Formula  Space group  Case  Theory  Remark  Conduction band minimum below the vacuum level [eV]
ordered W0.6Mo0.4S2  Cm  isolated sheet, 2-layer-thick film  HISS  doubtful  4.15
In3Al2N4As  R3m  (11-20) surface, 3.5 Å film  HSE06 hybrid DFT  -  3.59